Simulation summary

According to r2SCAN, a (010)-oriented surface of Bi2Mn4O9 (space group C2/c) has a surface energy of 0.52 J/m².